Computed values

Formula & Space group & System & measured & Theory & Remark & Result \\
\hline
rhombohedral Ga3AgSn & R3m, no. 160 & - & - & PET-OMat-S (machine-learned potential) & doubtful: it relaxed to a cell whose proportions differ from the given one's by over 8% & frequency of the lowest Γ-point optical mode (negative values denote imaginary frequencies) 37.38 1/cm \\
monoclinic Na2CO3 & - & under biaxial strain of -0.75% in the (001) plane & unstrained Na2CO3 (C2/m): refractive index 1.535 (powder) & r2SCAN meta-GGA & - & frequency of the lowest Γ-point optical mode (negative values denote imaginary frequencies) -58.33 1/cm; direction-averaged optical dielectric constant 2.277; n_avg (long-wavelength limit, mean over directions) 1.509 \\
Cd2GaTaAs4 & Pmm2 & - & - & DFT (PBEsol) & - & frequency of the lowest Γ-point optical mode (negative values denote imaginary frequencies) 29.83 1/cm \\
Al4P3As & Cm & - & - & GFN1-xTB (tight binding) & - & frequency of the lowest Γ-point optical mode (negative values denote imaginary frequencies) 72.85 1/cm \\
CoNiGe4 & P4/nmm & - & - & MACE-MPA-0 (machine-learned potential) & - & frequency of the lowest Γ-point optical mode (negative values denote imaginary frequencies) 60.00 1/cm \\
hexagonal diamond Si & P6_3/mmc, no. 194 & under biaxial strain of -0.5% in the (10-10) plane & - & LAK & - & frequency of the lowest Γ-point optical mode (negative values denote imaginary frequencies) 131.4 1/cm \\
trigonal NbBGe2 & P3m1, no. 156 & in the unit cell of VBGe2 & - & r2SCAN meta-GGA & - & frequency of the lowest Γ-point optical mode (negative values denote imaginary frequencies) 144.9 1/cm \\
trigonal ordered HgS0.875Se0.125 & P3m1, no. 156 & - & - & PET-OMAD-S (machine-learned potential) & - & frequency of the lowest Γ-point optical mode (negative values denote imaginary frequencies) 12.48 1/cm \\
SbFeO3 & R3c & - & - & MACE-MPA-0 (machine-learned potential) & - & frequency of the lowest Γ-point optical mode (negative values denote imaginary frequencies) 40.77 1/cm \\
hexagonal MoSiC2 & P6_3mc, no. 186 & - & - & PET-OMat-S (machine-learned potential) & - & frequency of the lowest Γ-point optical mode (negative values denote imaginary frequencies) 71.84 1/cm \\
hexagonal ordered W0.5Mo0.5Se2 & P-6m2, no. 187 & under biaxial strain of +1.2% in the (0001) plane & - & PBE+D3(BJ) & - & frequency of the lowest Γ-point optical mode (negative values denote imaginary frequencies) 27.51 1/cm \\
Co2OTe & P21/m & - & - & SevenNet-0 (machine-learned potential) & doubtful & frequency of the lowest Γ-point optical mode (negative values denote imaginary frequencies) -74.45 1/cm \\
trigonal Ga3NPAs & P3m1, no. 156 & - & - & DFT (PBEsol) & - & frequency of the lowest Γ-point optical mode (negative values denote imaginary frequencies) 58.06 1/cm \\
cubic MnAg2Sn & Fm-3m, no. 225 & - & - & MACE-MPA-0 (machine-learned potential) & - & frequency of the lowest Γ-point optical mode (negative values denote imaginary frequencies) 95.18 1/cm \\
trigonal CoZnOSe & P3m1, no. 156 & - & - & DFT (PBEsol) & - & frequency of the lowest Γ-point optical mode (negative values denote imaginary frequencies) 39.61 1/cm \\
hexagonal InCuSc2O4 & P-6m2, no. 187 & - & - & PET-OMAD-S (machine-learned potential) & - & frequency of the lowest Γ-point optical mode (negative values denote imaginary frequencies) 57.46 1/cm \\
C15 ZrZn2 & Fd-3m & at 7.5 GPa & - & MACE-MPA-0 (machine-learned potential) & - & frequency of the lowest Γ-point optical mode (negative values denote imaginary frequencies) 114.8 1/cm \\
SnSSe & - & sheet, in-plane strain: -1.6%, biaxial & - & DFT (PBE) & - & frequency of the lowest Γ-point optical mode (negative values denote imaginary frequencies) 128.4 1/cm \\
monoclinic Pb3ZrTi2O9 & Cm, no. 8 & - & - & DFT-LDA & - & frequency of the lowest Γ-point optical mode (negative values denote imaginary frequencies) 37.51 1/cm \\
tetragonal InGa2As2Sb & I-4m2, no. 119 & - & - & DFT (PBEsol) & - & frequency of the lowest Γ-point optical mode (negative values denote imaginary frequencies) 53.67 1/cm \\
orthorhombic CdZnSnO4 & Imma, no. 74 & - & - & SevenNet-0 (machine-learned potential) & - & frequency of the lowest Γ-point optical mode (negative values denote imaginary frequencies) 49.07 1/cm \\
GeSi2 & I-4m2 & +1% biaxial strain in the (001) plane & - & GFN1-xTB (tight binding) & - & frequency of the lowest Γ-point optical mode (negative values denote imaginary frequencies) 83.55 1/cm \\
orthorhombic ordered Ta0.5Nb0.5P & Imm2, no. 44 & -1% [010] uniaxial strain & - & DFT (PBEsol) & - & frequency of the lowest Γ-point optical mode (negative values denote imaginary frequencies) 162.0 1/cm \\
rhombohedral Fe6PdSn4 & R-3m, no. 166 & - & - & PET-OMat-S (machine-learned potential) & - & frequency of the lowest Γ-point optical mode (negative values denote imaginary frequencies) -62.39 1/cm \\
rhombohedral InGaPAs & R3m, no. 160 & - & - & PET-MAD-S 1.6 (machine-learned potential) & - & frequency of the lowest Γ-point optical mode (negative values denote imaginary frequencies) 60.20 1/cm \\
trigonal ordered In0.5Ga0.5N & P3m1, no. 156 & - & - & GFN1-xTB (tight binding) & - & frequency of the lowest Γ-point optical mode (negative values denote imaginary frequencies) 78.74 1/cm \\
rhombohedral K2ZnC2O6 & R-3m, no. 166 & - & - & MACE-MPA-0 (machine-learned potential) & - & frequency of the lowest Γ-point optical mode (negative values denote imaginary frequencies) 46.22 1/cm \\
hexagonal ScGa3C3 & P-6m2, no. 187 & in the unit cell of ScIn3C3 & - & PET-OMat-S (machine-learned potential) & - & frequency of the lowest Γ-point optical mode (negative values denote imaginary frequencies) -91.61 1/cm \\
orthorhombic TlBiO3 & Pbcm, no. 57 & in the unit cell of TlVO3 & - & DFT (PBEsol) & - & frequency of the lowest Γ-point optical mode (negative values denote imaginary frequencies) -169.0 1/cm \\
cubic ordered In0.75Ga0.25P & P-43m, no. 215 & -3.6% [110] uniaxial strain & - & PET-OMat-S (machine-learned potential) & - & frequency of the lowest Γ-point optical mode (negative values denote imaginary frequencies) 64.03 1/cm \\
ZrTiO4 & I-4m2 & +3% uniaxial strain along [001] & - & rigid-ion Morse (force field) & - & frequency of the lowest Γ-point optical mode (negative values denote imaginary frequencies) 212.5 1/cm \\
tetragonal WSiC2 & I-42d, no. 122 & - & - & DFT (PBEsol) & - & frequency of the lowest Γ-point optical mode (negative values denote imaginary frequencies) -56.45 1/cm \\